rev-vdW-DF2 predicts that Hf(HN(CH3)2)CpN adsorbed on Hf/N-terminated HfN(100) has a d(Hf_ads–N_surf), shortest of 2.28 Å, a shortest bond from adsorbate Hf to surface Hf of 3.03 Å, a d(C_ads–Hf_surf), shortest of 2.79 Å, a d(N_ads–Hf_surf), shortest of 1.99 Å, a length of the longest Hf-N bond within the adsorbed species of 2.37 Å and a length of the longest C-N bond within the adsorbed species of 1.48 Å.